Calculated properties

| Compound | Symmetry | System | Functional | Remark | Result | experiment |
|---|---|---|---|---|---|---|
| orthorhombic Sc2ZrFe3Ge3 | Pnma, #62 | - | r2SCAN | - | bulk modulus K 113 GPa | - |
| SrO2 | C2/c | - | r2SCAN | - | ΔH_f -2.1 eV per atom | SrO2 (I4/mmm): formation enthalpy = -2.21 eV/atom (298 K) |
| hexagonal Ni3GaSi2(20-21) surface | P6/mmm, #191 | no spin | r2SCAN | - | surface formation energy 1.8 J/m^2 | - |
| rhombohedral Gd2O3 | R-3c, #167 | - | r2SCAN | - | maximum atomic magnetic moment μ_max 6.85 μB; magnetic polarization J 0.00 T; energy advantage of parallel spin alignment over the best alternative arrangement -5.2 meV per magnetic atom | - |
| rhombohedral NbCo | R-3m, #166 | - | r2SCAN | - | average volume per atom 14 Å³ per atom | - |
| monoclinic NaCaMgAlSi4O12 | C2, #5 | - | r2SCAN | - | bulk modulus K 129 GPa | - |
| Na3GaAs2 | Ibam | light: sun, lifetime: 1, gap: HSE06, bands: semilocal | a photovoltaic cell's simulation (drift-diffusion, with HSE06's gap and AMSET on r2SCAN's bands) | - | solar cell efficiency 13.7 %; Voc (solar illumination) 0.65 V; short-circuit photocurrent normalised to incident solar power 282 mA/W; solar cell fill factor in sunlight 75 % | - |
| trigonal AgSbSe | P-3m1, #164 | - | r2SCAN+rVV10 | - | shear modulus 18 GPa; Young's modulus E 48 GPa | - |
| triclinic Ni3Cr4NbO12 | P1, #1 | start: HSE06 | spin-polarised G0W0 from HSE06 | - | E(lowest unoccupied d) − E_CBM (G₀W₀/HSE06) 0.00 eV | - |
| monoclinic Ag2ScAlO4 | P2/m, #10 | - | HSE06 | - | calculated direct band gap 3.25 eV; calculated SOC-corrected band gap 2.97 eV | - |
| Ba2ZnZrS5 | Pmc21 | - | r2SCAN | - | total magnetic moment per atom 0.0 μB per atom | - |
| Sn2MoTe5 | P-3m1 | - | r2SCAN+rVV10 | - | ΔH_f -0.1 eV per atom | - |
| tetragonal CaBeSi | P4/nmm, #129 | - | r2SCAN | - | shear modulus 50 GPa; Young's modulus E 119 GPa | - |
| monoclinic Rb2(NH2)Cl | P21/m, #11 | - | r2SCAN+rVV10 | - | crystal density 3.15 g cm⁻³; signed distance to the hull of all other phases (positive above) 4 meV per atom; E_coh per atom 3.12 eV per atom | - |
| monoclinic MoCo | P21/m, #11 | - | PBEsol | the magnetic order is undecided | total magnetic moment per atom 0.0 μB per atom | - |
| W3Si4 | I4/mmm | - | r2SCAN | - | average volume per atom 14 Å³ per atom | - |